Computed values

V_O near the a-SiO2/a-InGaZnO4 interface, model 2, z = 2.1 Å into amorphous InGaZnO4, with z = 0 at interface 2
functional: TASK
remark: one site in one model; shallow levels aren't counted; a lower structure may be missing
q for E_VBM ≤ EF ≤ E_CBM in a-InGaZnO4: 2 e

an O vacancy with added F near the interface of amorphous Al2O3 on amorphous InGaZnO4, 6.4 Å into the amorphous InGaZnO4 from interface 1
functional: HSE06
remark: one site in one model; shallow levels aren't counted
q for E_VBM ≤ EF ≤ E_CBM in a-InGaZnO4: 1 e